{"formula": "MoO2Cl(ads) → MoO2(ads) + Cl(ads) on the Mo(111) surface", "xc": "RPBE//rev-vdW-DF2", "activation barrier from the adsorbed reactant [eV]": 0.18}
{"formula": "N2* dissociation to 2 N* on Ru(0001) pre-covered with 11.8 F atoms/nm²", "case": "surface cell area 1.02 nm²", "xc": "optB88-vdW//rev-vdW-DF2", "remark": "the same calculation in rev-vdW-DF2 missed its lab check on clean surfaces' barriers", "activation barrier from the adsorbed reactant [eV]": 3.59, "reverse activation barrier from the separately adsorbed products [eV]": 3.39, "energy of the transition state relative to the gas-phase reactant [eV]": 3.19, "energy of the transition state less that on the clean surface, both relative to the gas [eV]": 2.36}
{"formula": "reaction Mo(N(CH3)2)4* → Mo(CH3NCH2)(N(CH3)2)3* + H* on Mo/N-terminated β-Mo2N(001)", "xc": "optB88-vdW//rev-vdW-DF2", "remark": "the same calculation in rev-vdW-DF2 missed its lab check", "activation barrier from the adsorbed reactant [eV]": 0.66, "energy of the transition state relative to the gas-phase reactant [eV]": -3.45}
{"formula": "dissociation of adsorbed MoBr3 into MoBr2* and Br* on Si-terminated Mo3Si(110)", "xc": "r²SCAN+rVV10//rev-vdW-DF2", "remark": "the same calculation in rev-vdW-DF2 missed its lab check", "activation barrier from the adsorbed reactant [eV]": 0.22}
{"formula": "CHCHC(CHC)CHC(ads) → CCHC(CHC)CHC(ads) + H(ads) on the Ni(111) surface", "xc": "r²SCAN+rVV10//rev-vdW-DF2", "remark": "the same calculation in rev-vdW-DF2 missed its lab check", "activation barrier from the adsorbed reactant [eV]": 0.60}
{"formula": "the reaction AlHI2* → AlI2* + H* on Al-terminated Al3Ti(110)", "xc": "rev-vdW-DF2", "remark": "this method missed its lab check", "activation barrier from the adsorbed reactant [eV]": 0.40, "energy of the transition state relative to the gas-phase reactant [eV]": -1.93}
{"formula": "dissociation of adsorbed SiF3CH3 into adsorbed SiF2CH3 and an adsorbed F atom on Ni-terminated δ-Ni2Si(100) (axes b < a < c)", "xc": "RPBE//rev-vdW-DF2", "remark": "the saddle is mainly another motion than the bond's breaking; the reactant is unbound in this method, so this means little", "activation barrier from the adsorbed reactant [eV]": 1.24}
{"formula": "the reaction SiH2N(C(CH3)(NCH(CH3)2))(CH(CH3)2)* → iPr-amd* + SiH2* on Co/Si-terminated CoSi2(110)", "case": "iPr-amd: N,N'-diisopropylacetamidinate", "xc": "rev-vdW-DF2", "remark": "this method missed its lab check; the barrier may be too low, as DFT didn't follow the whole path", "activation barrier from the adsorbed reactant [eV]": 0.52}
{"formula": "reaction (MeCp)* → cyclo[C(CH2)CHCHCHCH]* + H* on Ir(211)", "xc": "optB88-vdW//rev-vdW-DF2", "remark": "the same calculation in rev-vdW-DF2 missed its lab check", "activation barrier from the adsorbed reactant [eV]": 0.60}
{"formula": "CHCHCHCHCC(ads) → CCHCHCHCC(ads) + H(ads) on the Cu(111) surface", "xc": "r²SCAN+rVV10//rev-vdW-DF2", "remark": "the same calculation in rev-vdW-DF2 missed its lab check", "activation barrier from the adsorbed reactant [eV]": 0.84}
{"formula": "WOF(ads) → WO(ads) + F(ads) on the W(110) surface", "xc": "rev-vdW-DF2", "remark": "this method missed its lab check", "activation barrier from the adsorbed reactant [eV]": 1.25}
{"formula": "CH3N(CH)CH2* → CH3N(CH)CH* + H* on Al/Ir-terminated IrAl(110)", "xc": "rev-vdW-DF2", "remark": "this method missed its lab check", "activation barrier from the adsorbed reactant [eV]": 0.89}